First-principles data

Within r²SCAN+SOC, the (11-20) trigonal HgGeS surface in #156 (8.9 Å thick) is found to have an EA of 4.44 eV.

Within HSE06, the (110) tetragonal ordered MgS0.5Se0.5 surface in #122 (8.2 Å thick) is found to have a mean NN distance of 2.425 Å, a geometric slab thickness excluding atomic radii of 6.507 Å and a shortest interatomic distance of 2.358 Å.

Within HSE06, a neutral Rh vacancy (next to 12 Rh) in hexagonal CuRh3 in #187 (supercell of 36 atoms) (remark: doubtful: the average over energy may be far from the value at the Fermi level itself, and can even change the other way) is found to have a density of states N(E) averaged over approximately E_F ± 0.4 eV of 1.015 states/eV per atom.

SrCuIn3 in I4mm was studied in PBEsol, where its density of states N(E) averaged over approximately E_F ± 0.2 eV equals 0.379 states/eV per atom, its arithmetic mean of the Voigt and Reuss shear moduli equals 26.65 GPa, its VRH Young's modulus equals 68.64 GPa, its single-crystal elastic constant C11 equals 86.98 GPa, its single-crystal elastic constant C12 equals 23.50 GPa and its single-crystal elastic constant C13 equals 46.89 GPa.

Within r²SCAN+SOC, a neutral native Sr interstitial in monoclinic ZnCa3Sr in #8 (30-atom cell, chemical potentials of the pure elements) (remark: doubtful: it includes the strain energy of another functional's geometry) is found to have an E_f of 1.00 eV.

Within HSE06, the (11-20) trigonal LuLiSTe surface in #156 (12.2 Å thick) is found to have a theoretical E_gap of 2.78 eV.

A thin (10-10)-oriented layer of ordered Ba0.5Sr0.5 (≈11 Å thick, Ba → Ca substitution at the outermost Ba sites) was studied in rMS-RPBEl, where its work function equals 2.52 eV.

NH4At in P-43m was studied in r2SCAN, where its V/N equals 14.6 Å3/atom.

the (11-20) hexagonal CuSrP surface in #187 (10.1 Å thick) was studied in r2SCAN, where its ionization energy equals 3.17 eV.

Within HSE06, orthorhombic SnZnO3 in #30 is found to have a lattice parameter a of 5.400 Å, a length of lattice vector b of 7.787 Å, a c of 5.244 Å, a theoretical density of 6.992 g/cm^3, a mean NN distance of 2.045 Å and a shortest interatomic distance of 2.023 Å.

SrMgAg5 in I-4m2 was studied in HISS, where its theoretical E_gap equals 0.00 eV.

the (11-20) trigonal BiSn3Cu2Au2 surface in #156 (10.7 Å thick) was studied in r2SCAN, where its surface energy γ equals 0.70 J/m².

monoclinic Ag4Y4Se3STe4 in #6 was studied in r2SCAN, where its formation energy per atom equals -1.28 eV atom⁻¹.

triclinic In2Ag13 in #2 was studied in r2SCAN, where its lattice parameter a equals 5.113 Å, its length of lattice vector b equals 7.193 Å, its c equals 7.759 Å, its theoretical density equals 10.11 g/cm^3, its mean NN distance equals 2.882 Å and its shortest interatomic distance equals 2.861 Å.

Within r2SCAN, In2Ga2AlP4Sb in Pm is found to have a formation energy per atom of -0.38 eV atom⁻¹.

the (010) orthorhombic AgLaSrSTe2 surface in #63 (14.4 Å thick) was studied in PBEsol, where its surface energy γ equals 0.58 J/m².

Within r²SCAN+D3(BJ), a neutral C vacancy (2-fold site) in triclinic H8CdC4N6S4 in #2 (46-atom cell, chemical potentials of the pure elements) is found to have an E_f of 1.79 eV.

Ti substituting for Zr in MgZrPtAg in F-43m (1 in 8) was studied in BEEF-vdW, where its density of states N(E) averaged over approximately E_F ± 0.4 eV equals 0.673 states/eV per atom.

Within r²SCAN+SOC, the (110) monoclinic In3Se4 surface in #12 (3.8 Å thick) (remark: doubtful: a missing or small moment may come from starting with too little spin, or none) is found to have a work function of 4.93 eV.

Within r2SCAN, hexagonal Pt5Mo in #189 is found to have a lattice parameter a of 4.809 Å and a c of 4.570 Å.

tetragonal Au2Nb5Zr in #115 was studied in MACE-MPA-0 (machine-learned potential), where its formation energy per atom equals -0.12 eV atom⁻¹.

Fe substituting for Mn in Mn2B in I4/mcm (1 in 16) was studied in PBEsol, where its density of states N(E) averaged over approximately E_F ± 0.4 eV equals 0.986 states/eV per atom, its spin polarization near the Fermi level equals 1.30 % and its total spin magnetic moment of the cell equals 0.100 μB.

A neutral Ge vacancy in rhombohedral Hf2GeSb in #160 (supercell of 28 atoms) was studied in r2SCAN, where its density of states N(E) averaged over approximately E_F ± 0.4 eV equals 0.481 states/eV per atom.

Sb substituting for Ge (site 1 of 2) in Si3CGe2 in P3m1 (1 in 8) was studied in PBEsol, where its density of states N(E) averaged over approximately E_F ± 0.4 eV equals 0.181 states/eV per atom.

Within r²SCAN+rVV10, CoIrGeSi3 in Cm is found to have a density of states N(E) averaged over approximately E_F ± 0.4 eV of 0.321 states/eV per atom.

Within GW (G0W0 from r²SCAN), InGaAlAs3 in P3m1 is found to have a theoretical minimum direct band gap of 1.078 eV.

the (10-10) hexagonal Al3NiY3Ge2 surface in #189 (11.9 Å thick) was studied in HSE06, where its theoretical E_gap equals 0.00 eV.

Within SevenNet-0 (machine-learned potential), Cs2SbOF5 in I4mm is found to have a bulk elastic modulus of 12 GPa.

Ge substituting for Ga (next to 12 Fe and 2 Ga) in Fe13Ga3 in Amm2 (1 in 6) was studied in r2SCAN, where its density of states N(E) averaged over approximately E_F ± 0.4 eV equals 0.517 states/eV per atom, its spin polarization near the Fermi level equals -36.37 %, its total spin magnetic moment of the cell equals 67.59 μB and its maximum spin magnetic moment on a single atom equals 2.808 μB.

Within r²SCAN+D3(BJ)-ATM, O incorporated on the N sublattice in tetragonal Rh2LaB2N in #139 (substituted fraction x = 1/5) is found to have a density of states N(E) averaged over approximately E_F ± 0.4 eV of 0.175 states/eV per atom.

potarite (PdHg) in P4/mmm was studied in PBEsol, where its density of states N(E) averaged over approximately E_F ± 0.4 eV equals 0.294 states/eV per atom.

Y3IrAl3SnGe in P3 was studied in r2SCAN, where its density of states N(E) averaged over approximately E_F ± 0.4 eV equals 0.275 states/eV per atom.